isolated slab with 8 metal-atom layers built from bulk ferroelectric Pca21 Hf$_{0.5}$Zr$_{0.5}$O$_{2}$ in the (011) orientation, polar axis: c, cation order: alternating Hf/Zr planes, added O (as peroxide): 3 per face per 37 Å² cell by r2SCAN+rVV10 (remark: not checked against measurements) → ⟨q$_{Bader}$⟩ of cations in cation layer 1 (numbered from the surface that P points to) 2.60 e, ⟨q$_{Bader}$⟩ of cations in cation layer 2 (numbered from the surface that P points to) 2.67 e, ⟨q$_{Bader}$⟩ of cations in cation layer 3 (numbered from the surface that P points to) 2.66 e, ⟨q$_{Bader}$⟩ of cations in cation layer 4 (numbered from the surface that P points to) 2.67 e, ⟨q$_{Bader}$⟩ of cations in cation layer 5 (numbered from the surface that P points to) 2.67 e, ⟨q$_{Bader}$⟩ of cations in cation layer 6 (numbered from the surface that P points to) 2.67 e
a free-standing (111) film of 3 cation layers cut from polar orthorhombic (Pca21) HfO2, polar axis c, with 4 × (O replaced by 2 F) on each face per 45 Å² cell by r2SCAN+rVV10 (remark: not checked against measurements; it may have no barrier to the lower form; only metastable) → ⟨q$_{Bader}$⟩ of cations in cation layer 1 (numbered from the surface that P points to) 2.72 e, ⟨q$_{Bader}$⟩ of cations in cation layer 2 (numbered from the surface that P points to) 2.67 e, ⟨q$_{Bader}$⟩ of cations in cation layer 3 (numbered from the surface that P points to) 2.73 e
a free-standing (100) film of 6 cation layers cut from cubic (fluorite, Fm-3m) CeO2, with 1 × (3 O replaced by 2 N) on each face per 29 Å² cell by r2SCAN+rVV10 (remark: not checked against measurements) → average net cation charge from Bader analysis in cation layer 1 from the surface, mean of both surfaces 2.09 e, average net cation charge from Bader analysis in cation layer 2 from the surface, mean of both surfaces 2.30 e, average net cation charge from Bader analysis in cation layer 3 from the surface, mean of both surfaces 2.38 e
(100) slab in vacuum with 8 cation layers cleaved from bulk rock-salt GaN (space group Fm-3m), 2 by 2 cell, each surface having taken up 2 HF for every 36 Å² by r2SCAN+rVV10 (remark: not checked against measurements; the film left that phase as it relaxed, and what it became depends on the search) → average net cation charge from Bader analysis in cation layer 1 from the surface, mean of both surfaces 1.69 e, average net cation charge from Bader analysis in cation layer 2 from the surface, mean of both surfaces 1.62 e, average net cation charge from Bader analysis in cation layer 3 from the surface, mean of both surfaces 1.62 e, average net cation charge from Bader analysis in cation layer 4 from the surface, mean of both surfaces 1.62 e